First-principles data

crystal; symmetry; experiment; theory; result
K4HgPu3O12; P-1; -; r2SCAN+U; "shortest Pu–O bond length 1.89 Å; shortest Hg–O bond length 2.24 Å; shortest K–O bond length 2.91 Å"
Ba2InUO6; I4/m; -; r2SCAN+U; maximum spin moment within an atomic sphere 0.89 Bohr magnetons
Y4IrZn3; No. 123; -; r2SCAN; "ε″ (interband, 0.5 eV) 57; ε″ (interband, 0.75 eV) 20; ε″ (interband, 1 eV) 12; ε″ (interband, 1.25 eV) 17; ε″ (interband, 1.5 eV) 18; ε″ (interband, 2 eV) 14"
AgCl4F; No. 15; -; r2SCAN+rVV10; "effective hole mass 10° away from the [10−1] direction 1.7 m_e; hole effective mass at 23 degrees from the direction perpendicular to the ab plane 5.2 m_e; hole mass along the b-axis 5.7 m_e"
BaCuInF7; C2/c; -; r2SCAN+U; "indium 5p occupation number per atom 0.5; DOS-weighted average of E − E_VBM over occupied In 5p states -3.43 eV; fluorine 2p occupation number per atom 5.7; DOS-weighted average of E − E_VBM over occupied F 2p states -2.22 eV"
AuGeAs; C2; -; r2SCAN; volume 21.8 Å3/atom
Ca2ZrNbN4; No. 10; -; r2SCAN; "partial DOS of Ca 3d states at E_F per eV and Ca atom 0.14; partial DOS of Zr 4d states at E_F per eV and Zr atom 0.24; partial DOS of Nb 4d states at E_F per eV and Nb atom 0.79; partial DOS of N 2p states at E_F per eV and N atom 0.098"
tinaksite (K2NaCa2TiSi7O19(OH)); -; -; r2SCAN; effective mass of holes in the a direction 8.6 m_e
Sm2Co5Ga2; No. 166; -; r2SCAN; "average Bader volume per Sm atom 17.6 Å3; average Bader volume per Co atom 14.8 Å3; average Bader volume per Ga atom 14.6 Å3"
Sr2LaCu3O7; No. 47; -; r2SCAN; "C11 217 GPa; C12 115 GPa; C13 74.4 GPa; C22 248 GPa; C23 74.0 GPa; C33 216 GPa"
Ta14V; No. 136; -; r2SCAN; "tantalum 5d occupation number per atom 4.0; Ta 5d-band center vs. E_F (occupied states) -1.80 eV; vanadium 3d occupation number per atom 3.9; V 3d-band center vs. E_F (occupied states) -1.29 eV"
RuNbO4; No. 109; -; r2SCAN; "average Bader volume per Ru atom 11.3 Å3; average Bader volume per Nb atom 9.1 Å3; average Bader volume per O atom 11.7 Å3"
bismuth monosulfide; No. 8; BiS (phase not stated): density 7.7 g/cm³; r2SCAN+rVV10; "shear modulus μ 18.5 GPa; Young's modulus of elasticity 46.8 GPa; Poisson's ratio ν 0.26; calculated density 7.30 g/cm^3; bulk modulus −V(∂P/∂V) 26.0 GPa; universal elastic anisotropy (A_U) 2.3"
HgCdS2; P3m1; -; r2SCAN+rVV10; "shortest Cd–S bond length 2.53 Å; shortest Hg–S bond length 2.55 Å"
YBiIrO6; P-31c; -; r2SCAN shifted to the HSE06 gap; "ordinary-ray index of refraction at a wavelength of 589 nm 2.09; index of refraction along c at a wavelength of 589 nm 2.02"
SrEuF4; No. 123; -; HSE06; computed energy band gap 2.59 eV